First-principles data

We ran r2SCAN+rVV10 on bis(ethylcyclopentadienyl)ruthenium adsorbed on a full inhibitor layer of (dimethylamino)trimethylsilane (bound by SiMe3(NMe2) → SiC5H14N* + ½ H2; 2.2 per nm²) on bare Ru(10-10) (0.92 nm² cell) (remark: its electronic state is in doubt; r2SCAN+rVV10's magnetism here may be an artefact) and found that its minimum molecule–inhibitor H–H distance is 2.21 Å, its z(Ru, precursor) − z(top heavy atom, undisturbed layer) is 0.3 Å and its total Bader charge of the adsorbed molecule is -0.01 e.
We ran HSE06-D3(BJ)//r2SCAN+rVV10 on the reaction Ru(tmm)(CO)3 → Ru(tmm)(CO)2* + CO (Ru(tmm)(CO)3 = tricarbonyl(trimethylenemethane)ruthenium) on chlorinated monoclinic HfO2(-111) slab with a terminal Cl density of 2.3 nm⁻² and a bridging Cl density of 6.9 nm⁻² (simulation cell cross-section 1.31 nm²) (remark: r2SCAN+rVV10 missed its lab check on barriers; includes the strain of a crowded layer) and found that its ΔE‡ (from the adsorbed state) is 1.96 eV and its TS energy relative to separated reactants is 1.35 eV.
We ran transition-state theory on optB88-vdW//r2SCAN+rVV10 on the reaction Ru(tmm)(CO)3 → C7H5O3Ru* + H* (by C-H scission, and then H2O leaves to the gas; Ru(tmm)(CO)3 = tricarbonyl(trimethylenemethane)ruthenium) at a full inhibitor layer of (dimethylamino)trimethylsilane (bound by SiMe3(NMe2) + H* → SiC3H9* + C2H7N; 2.8 per nm²), less one molecule per cell, on wurtzite CoO(0001) with 5.7 bridging OH per nm² (a model of native cobalt oxide) (1.40 nm² periodic slab, gas held at 10 Pa) (remark: not checked against measurements; this method nearly closes the oxide's gap; with estimated vibrations) and found that its common logarithm of the net per-site reaction rate in s⁻¹ at 150 °C, competition from other reactions ignored is -4.7, its common logarithm of the net per-site reaction rate in s⁻¹ at 250 °C, competition from other reactions ignored is -4.1 and its common logarithm of the net per-site reaction rate in s⁻¹ at 350 °C, competition from other reactions ignored is -3.6.
When the reaction [C8H17O3P]H* + Hf(NMe2)4 → [C8H17O3P]Hf(NMe2)3* + HNMe2 (Hf(NMe2)4 = tetrakis(dimethylamido)hafnium) at a full inhibitor layer of octylphosphonic acid (bound by OctPO3H2 + OH* → PC8H18O3* + H2O; 4.1 per nm²), less one molecule per cell, on a-SiO2 with a surface OH coverage of 4.1 per nm² (1.45 nm² periodic slab, gas held at 10 Pa) is calculated with transition-state theory on r2SCAN+rVV10 (remark: not checked against measurements; a higher saddle may lie on the way; an unconfirmed saddle; one patch of a glass that a learned potential made; the reference layer relaxed to a lower form; the slab has a lower form; with estimated vibrations), the Ea(from adsorbed state, 250 °C) in the Arrhenius rate law is 0.35 eV, the log₁₀ of the Arrhenius prefactor for the surface reaction starting from the adsorbed state, in s⁻¹, at 250 °C is 12.3, the log k (base 10, k in s⁻¹) for the surface reaction from the adsorbed state at 250 °C is 8.9, the log10(k_−1/s⁻¹) for the reverse step at 250 °C is 2.1 and the log10 of the fraction of impinging molecules that react at 250 °C is -3.1.
We ran transition-state theory on rev-vdW-DF2//r2SCAN+rVV10 on the reaction [C2H5S]* + Ru(tmm)(CO)3 → [C2H5S]Ru(tmm)(CO)2* + CO (Ru(tmm)(CO)3 = tricarbonyl(trimethylenemethane)ruthenium) at a full inhibitor layer of diethyl disulfide (bound by Et2S2 → 2 C2H5S*; 2.8 per nm²) on bare TiN(100) (1.78 nm² cell, gas at 10 Pa) (remark: not checked against measurements; a higher saddle may lie on the way; from a constrained structure, not a true saddle; with estimated vibrations) and found that its log10 of the fraction of impinging molecules that react at 250 °C is -28.8.
We ran transition-state theory on optB88-vdW//r2SCAN+rVV10 on the reaction [C4H9S]* + Ta(NtBu)(NMe2)3 → NMe2* + [C4H9S]Ta(NtBu)(NMe2)2 (Ta(NtBu)(NMe2)3 = (tert-butylimido)tris(dimethylamido)tantalum) at a full inhibitor layer of butanethiol (bound by BuSH → C4H9S* + ½ H2; 5.9 per nm²), less one molecule per cell, on bare Mo(110) (1.54 nm² cell, gas at 10 Pa) (remark: not checked against measurements; a structure isn't fully relaxed; a surface atom is drawn up, over an unknown barrier; from a constrained structure, not a true saddle; its electronic state is in doubt; the final products' energy is unknown; with estimated vibrations) and found that its common logarithm of the net per-site reaction rate in s⁻¹ at 150 °C, competition from other reactions ignored is -70.2, its common logarithm of the net per-site reaction rate in s⁻¹ at 250 °C, competition from other reactions ignored is -58.0 and its common logarithm of the net per-site reaction rate in s⁻¹ at 350 °C, competition from other reactions ignored is -49.7.
When the reaction MoO2Cl2 → MoO2Cl2* (between the inhibitors) at a full inhibitor layer of butanethiol (bound by BuSH → C4H9S* + H*; 4.4 per nm²), less one molecule per cell, on clean NiSi(010) (Pnma setting, b the shortest axis) (1.13 nm² periodic slab, gas held at 10 Pa) is calculated with transition-state theory on optB88-vdW//r2SCAN+rVV10 (remark: not checked against measurements; from a constrained structure, not a true saddle; other bonds change too; the reference layer relaxed to a lower form; the slab has a lower form; the top may be a constrained point on the way into the layer; with estimated vibrations), the common logarithm of the net per-site reaction rate in s⁻¹ at 250 °C, competition from other reactions ignored is 1.8, the common logarithm of the net per-site reaction rate in s⁻¹ at 400 °C, competition from other reactions ignored is 0.7 and the common logarithm of the net per-site reaction rate in s⁻¹ at 550 °C, competition from other reactions ignored is -2.0.
When the reaction O-H* + MoO2(acac)2 → O-MoO2(acac)* + Hacac (MoO2(acac)2 = bis(acetylacetonato)dioxomolybdenum) at a full inhibitor layer of (dimethylamino)trimethylsilane (bound by SiMe3(NMe2) + H* → SiC3H9* + C2H7N; 2.7 per nm²), less one molecule per cell, on a-Al2O3 with a surface OH coverage of 7.2 per nm² (1.11 nm² periodic slab, gas held at 10 Pa) is calculated with transition-state theory on HSE06-D3(BJ)//r2SCAN+rVV10 (remark: not checked against measurements; one patch of a glass that a learned potential made; the slab has a lower form; with estimated vibrations), the log10(k_−1/s⁻¹) for the reverse step at 250 °C is 0.1, the Arrhenius desorption energy E_des of the gaseous product, T = 250 °C is 0.71 eV, the decadic logarithm of the rate constant for release of the gaseous product from the surface in s⁻¹ at 250 °C is 11.1 and the log10 of the fraction of impinging molecules that react at 250 °C is -2.1.
When (cyclopentadienyl)tris(dimethylamido)hafnium adsorbed on a full inhibitor layer of (dimethylamino)dimethyl(octyl)silane (bound by SiMe2(nOct)(NMe2) → SiC11H26N* + CH3*; 1.3 per nm²) on clean W(110) (simulation cell cross-section 1.48 nm²) is calculated with transition-state theory on r2SCAN+rVV10 (remark: not checked against measurements; with estimated vibrations), the Arrhenius Ea for molecular desorption at 250 °C is 0.84 eV, the base-10 logarithm of the Arrhenius A factor for non-dissociative desorption in s⁻¹ at 250 °C is 19.1, the 150 °C rate constant for desorption as the intact molecule, as log10(k/s⁻¹) is 9.1, the 250 °C rate constant for desorption as the intact molecule, as log10(k/s⁻¹) is 11.0 and the 350 °C rate constant for desorption as the intact molecule, as log10(k/s⁻¹) is 12.3.
When the reaction [C4H9S]* + Cu(hfac)2 → hfac* + [C4H9S]Cu(hfac) (Cu(hfac)2 = bis(hexafluoroacetylacetonato)copper) at a full inhibitor layer of butanethiol (bound by BuSH → C4H9S* + ½ H2; 6.1 per nm²), less one molecule per cell, on clean Cu(111) (1.48 nm² periodic slab, gas held at 10 Pa) is calculated with transition-state theory on optB88-vdW//r2SCAN+rVV10 (remark: not checked against measurements; a surface atom is drawn up, over an unknown barrier; from a constrained structure, not a true saddle; the adsorbed precursor is ionized, so this holds only at about one per cell; the separated products may be too high; with estimated vibrations), the common logarithm of the net per-site reaction rate in s⁻¹ at 150 °C, competition from other reactions ignored is -9.7, the common logarithm of the net per-site reaction rate in s⁻¹ at 250 °C, competition from other reactions ignored is -6.1 and the common logarithm of the net per-site reaction rate in s⁻¹ at 350 °C, competition from other reactions ignored is -5.2.
When the reaction Ru(chd)(CO)2* + H2 → RuH(CO)2(chd·H)* (and then RuC8H10O2 leaves to the gas) on β-Si3N4(0001) with 6.0 OH and 6.0 NH per nm², carrying the product of Ru(chd)(CO)3 → Ru(chd)(CO)2* + CO (simulation cell cross-section 1.50 nm²) is calculated with HSE06-D3(BJ)//r2SCAN+rVV10 (remark: not checked against measurements; the reference surface relaxed to a lower form; the slab has a lower form), the ΔE, separated reactants → adsorbed products is -0.76 eV, the reaction energy from the separated reactants to the separated products is 0.10 eV and the desorption energy of the gaseous by-product is 0.86 eV.
When bis(cyclopentadienyl)cobalt adsorbed on a full inhibitor layer of butanethiol (bound by BuSH → C4H9S* + ½ H2; 6.1 per nm²), less one molecule per cell, on clean Co(0001) (simulation cell cross-section 1.47 nm²) is calculated with transition-state theory on rev-vdW-DF2//r2SCAN+rVV10 (remark: not checked against measurements; its electronic state is in doubt; with estimated vibrations), the 150 °C rate constant for desorption as the intact molecule, as log10(k/s⁻¹) is 12.6.